Simulation summary

| formula | symmetry | method | remark | energy of mixing from TiSi2 and TiGe2 in the Cmcm structure [meV/atom] |
|---|---|---|---|---|
| ordered TiSi1.25Ge0.75 | Cm | LDA | doubtful: it includes the strain energy of another functional's geometry | 16.39 |